Calculations on CsHgVBr6 (C2) with r2SCAN+U+rVV10 yield an electron effective mass of 15.00 m0.